We ran PBEsol on r2SCAN geometries on vacancy-mediated migration of Si in zirconium mononitride (space group Fm-3m, cubic) (N sublattice, paired with V_N, rich limits at the elemental references or the onset of spontaneous vacancy formation, other compounds not considered) (remark: the same calculation in r2SCAN missed its lab check; diffusion in real samples may be far faster) and found that its Q with thermal equilibrium vacancies (Zr-rich limit) is 3.27 eV and its Q with thermal equilibrium vacancies (N-rich limit) is 6.25 eV.

We ran RPBE on r2SCAN geometries on vacancy-mediated migration of Rh in nickel monoaluminide (space group Pm-3m, cubic) (Ni sublattice, paired with V_Ni, rich limits at the elemental references or the onset of spontaneous vacancy formation, other compounds not considered) (remark: the same calculation in r2SCAN missed its lab check; diffusion in real samples may be far faster) and found that its Q with thermal equilibrium vacancies (Ni-rich limit) is 3.82 eV and its Q with thermal equilibrium vacancies (Al-rich limit) is 2.78 eV.

When vacancy-mediated migration of Cu in vanadium mononitride (space group P-6m2, hexagonal) (N sublattice, paired with V_N, rich limits at the elemental references or the onset of spontaneous vacancy formation, other compounds not considered) is calculated with optB86b-vdW on r2SCAN geometries (remark: the same calculation in r2SCAN missed its lab check; an upper bound; diffusion in real samples may be far faster), the Q with thermal equilibrium vacancies (V-rich limit) is 3.34 eV and the Q with thermal equilibrium vacancies (N-rich limit) is 6.07 eV.

We ran r2SCAN on vacancy-mediated migration of Zr in titanium trialuminide (space group I4/mmm, tetragonal) (Al sublattice, paired with V_Al, rich limits at the elemental references or the onset of spontaneous vacancy formation, other compounds not considered) (remark: this method missed its lab check; an upper bound; diffusion in real samples may be far faster) and found that its Q with thermal equilibrium vacancies (Ti-rich limit) is 3.05 eV and its Q with thermal equilibrium vacancies (Al-rich limit) is 3.63 eV.

When vacancy-mediated migration of Ru in tantalum monocarbide (space group Fm-3m, cubic) (C sublattice, paired with V_C, rich limits at the elemental references or the onset of spontaneous vacancy formation, other compounds not considered) is calculated with r2SCAN (remark: this method missed its lab check; diffusion in real samples may be far faster), the Q with thermal equilibrium vacancies (Ta-rich limit) is 2.68 eV and the Q with thermal equilibrium vacancies (C-rich limit) is 3.32 eV.

When vacancy-mediated migration of Mg in tantalum disilicide (space group P6₂22, hexagonal) (Si sublattice, paired with V_Si, rich limits at the elemental references or the onset of spontaneous vacancy formation, other compounds not considered) is calculated with optB86b-vdW on r2SCAN geometries (remark: the same calculation in r2SCAN missed its lab check; diffusion in real samples may be far faster), the Q with thermal equilibrium vacancies (Ta-rich limit) is 2.10 eV and the Q with thermal equilibrium vacancies (Si-rich limit) is 2.78 eV.

When vacancy-mediated migration of Mo in metallic rhodium (space group Fm-3m, cubic) (replacing rhodium, with a rhodium-site vacancy as its partner) is calculated with optB86b-vdW on r2SCAN geometries (remark: the same calculation in r2SCAN missed its lab check on differences between solutes; a lower, disordered structure isn't counted), the activation energy of diffusion with equilibrium vacancies is 4.09 eV and the activation energy of diffusion at a fixed vacancy concentration is 2.05 eV.

We ran r2SCAN on vacancy-mediated migration of Au in titanium mononitride (space group Fm-3m, cubic) (N sublattice, paired with V_N, rich limits at the elemental references or the onset of spontaneous vacancy formation, other compounds not considered) (remark: this method missed its lab check; diffusion in real samples may be far faster) and found that its Q with thermal equilibrium vacancies (Ti-rich limit) is 3.47 eV and its Q with thermal equilibrium vacancies (N-rich limit) is 5.68 eV.

We ran PBEsol on r2SCAN geometries on Zn migration by the vacancy mechanism in RuAl (space group Pm-3m) (on Al's site, paired with a vacancy of Al, rich limits set by the pure elements or spontaneous vacancies, ignoring other compounds) (remark: the same calculation in r2SCAN missed its lab check; a structure wasn't relaxed in its final electronic state; an upper bound; the vacancy wasn't relaxed in its final electronic state; diffusion in real samples may be far faster) and found that its Q with thermal equilibrium vacancies (Ru-rich limit) is 5.65 eV and its Q with thermal equilibrium vacancies (Al-rich limit) is 6.91 eV.

We ran optB86b-vdW on r2SCAN geometries on vacancy-mediated migration of Mo in cobalt disilicide (space group Fm-3m, cubic) (Co sublattice, paired with V_Co, rich limits at the elemental references or the onset of spontaneous vacancy formation, other compounds not considered) (remark: the same calculation in r2SCAN missed its lab check; a structure wasn't relaxed in its final electronic state; an upper bound; diffusion in real samples may be far faster) and found that its Q with thermal equilibrium vacancies (Co-rich limit) is 3.59 eV and its Q with thermal equilibrium vacancies (Si-rich limit) is 2.25 eV.